DFT results

| compound | space group | system | theory | result |
|---|---|---|---|---|
| H2PdRa | P4/mbm | - | r²SCAN+rVV10 | magnetization M 0.0 Bohr magnetons per atom |
| Ca2PbH2 | I4/mmm | element: Pb | PBEsol, harmonic | minimum PBEsol ω_opt at Γ (< 0 if imaginary) 93 cm-1; PBEsol wavenumber of the highest mode at q = 0 with no LO-TO correction 1036 cm-1; lowest cell-doubling zone-boundary phonon frequency from PBEsol (imaginary frequencies given as negative) -27 cm-1; most negative phonon frequency (PBEsol, 0 if no imaginary modes) -27 cm-1; maximum lattice vibrational frequency at the PBEsol level 1090 cm-1 |
| ZrIBr | P-3m1 | - | r²SCAN+rVV10 | D_calc 5.93 g/cc; energy relative to the most stable decomposition products 38 meV per atom; crystal binding energy relative to isolated atoms 4.22 eV/atom |
| InSeTeY | R3m | - | r²SCAN+rVV10 | D_calc 5.56 g/cc; energy relative to the most stable decomposition products 61 meV per atom; crystal binding energy relative to isolated atoms 4.36 eV/atom |